Computed values

O'3-sodium nickel oxide [#12] was studied in r2SCAN+U+rVV10, where its enthalpy of formation equals -1.35 eV/atom.

Within HSEsol, Cs2Ag2BrCl5 [I4mm] (no spin) is found to have an enthalpy of formation of -1.14 eV/atom.

half-Heusler yttrium platinum antimonide was studied in DFT-HSE06, where its enthalpy of formation equals -1.43 eV/atom.

Within r2SCAN+rVV10, Th2Ni2I [P63/mmc] is found to have an enthalpy of formation of -0.65 eV/atom.

Within r2SCAN+rVV10, LuBiO2Cl2 [P4/nmm] is found to have an enthalpy of formation of -2.45 eV/atom.

Ca₂La₂C [#166] was studied in r2SCAN+rVV10, where its enthalpy of formation equals -0.11 eV/atom.

K₂TeCl₂F₄ [#139] was studied in r2SCAN+rVV10, where its enthalpy of formation equals -2.25 eV/atom.

Ag₄Ni₅O₁₀ [#156] was studied in DFT-r2SCAN, where its enthalpy of formation equals -0.78 eV/atom.

Cs₂AuSb [#63] was studied in DFT-HSE06, where its enthalpy of formation equals -0.56 eV/atom.

Experimentally, Na3AlF6 (cryolite, P21/c) has a formation enthalpy of -3307.6 kJ/mol (298 K). Within DFT-r2SCAN, beta-sodium aluminum fluoride [#71] is found to have an enthalpy of formation of -3.33 eV/atom.

BeSbO₂F [#4] was studied in rev-vdW-DF2, where its enthalpy of formation equals -2.17 eV/atom.

Within DFT-r2SCAN, LaMnAsH [P4/nmm] is found to have an enthalpy of formation of -0.95 eV/atom.